{"compound": "BaCaPBr", "space_group": "R3m", "method": "AM05", "volume per atom [Å3/atom]": 31}
{"compound": "Fe2Ni3Ag", "space_group": "P4/mmm", "method": "DFT (PBEsol)", "volume per atom [Å3/atom]": 12}
{"compound": "HfSSe", "space_group": "P3m1", "system": "pressure: 0.5 GPa", "method": "HSE06+D3(BJ)", "volume per atom [Å3/atom]": 22}
{"compound": "InGaAs2", "space_group": "Cm", "method": "SCAN+rVV10", "volume per atom [Å3/atom]": 25}